Calculated properties

Task: estimate the r²SCAN result for Sr3W2O9 [R-3c].
Answer: 5d-projected electron count per W site in the occupied bands 3.1, centre of gravity of the occupied W 5d states with respect to the top of the valence band -4.27 eV, 2p-projected electron count per O site in the occupied bands 5.0 and centre of gravity of the occupied O 2p states with respect to the top of the valence band -2.28 eV

Q: What does r2SCAN+rVV10 give for ThCu₂Tl₂Te₄ [C2/m, #12]?
A: The 6s-projected electron count per Tl site in the occupied bands is 1.9, the centre of gravity of the occupied Tl 6s states with respect to the top of the valence band is -5.34 eV, the 6p-projected electron count per Tl site in the occupied bands is 1.0, the 3d-projected electron count per Cu site in the occupied bands is 9.8, the centre of gravity of the occupied Cu 3d states with respect to the top of the valence band is -2.29 eV and the 6d-projected electron count per Th site in the occupied bands is 2.5.

Q: What does r²SCAN give for Cu2Au2Sn [P4/mbm]?
A: The 5p-projected electron count per Sn site in the occupied bands is 2.8 and the Sn 5p-band center vs. E_F (occupied states) is -3.85 eV.

Q: What does r2SCAN+U give for V₂CrLiO₇ [C2, #5]?
A: The 3d-projected electron count per Cr site in the occupied bands is 4.0, the centre of gravity of the occupied Cr 3d states with respect to the top of the valence band is -2.44 eV, the 3d-projected electron count per V site in the occupied bands is 2.9, the centre of gravity of the occupied V 3d states with respect to the top of the valence band is -4.33 eV, the 2p-projected electron count per O site in the occupied bands is 4.8 and the centre of gravity of the occupied O 2p states with respect to the top of the valence band is -3.38 eV.

Q: What does r²SCAN give for Ga₄IrSc [Cmcm, #63]?
A: The 4p-projected electron count per Ga site in the occupied bands is 2.1 and the Ga 4p-band center vs. E_F (occupied states) is -3.88 eV.

Q: What does r2SCAN+rVV10 give for PtLiRbBr₆ [P312, #149]?
A: The 4p-projected electron count per Rb site in the occupied bands is 6.0, the centre of gravity of the occupied Rb 4p states with respect to the top of the valence band is -9.51 eV, the 5d-projected electron count per Pt site in the occupied bands is 8.2, the centre of gravity of the occupied Pt 5d states with respect to the top of the valence band is -3.33 eV, the 4p-projected electron count per Br site in the occupied bands is 5.4 and the centre of gravity of the occupied Br 4p states with respect to the top of the valence band is -1.51 eV.

Task: estimate the r²SCAN result for Mn₂Ti₆Hf [C2/m, #12].
Answer: 5d-projected electron count per Hf site in the occupied bands 3.2, Hf 5d-band center vs. E_F (occupied states) -1.95 eV, 3d-projected electron count per Ti site in the occupied bands 2.9, Ti 3d-band center vs. E_F (occupied states) -1.46 eV, 3d-projected electron count per Mn site in the occupied bands 6.1 and Mn 3d-band center vs. E_F (occupied states) -1.51 eV

Task: estimate the r²SCAN result for CoFe₂MgC [P4/mmm, #123].
Answer: 3d-projected electron count per Fe site in the occupied bands 6.7, Fe 3d-band center vs. E_F (occupied states) -2.59 eV, 3d-projected electron count per Co site in the occupied bands 7.7, Co 3d-band center vs. E_F (occupied states) -2.59 eV, 2p-projected electron count per C site in the occupied bands 3.7 and C 2p-band center vs. E_F (occupied states) -5.24 eV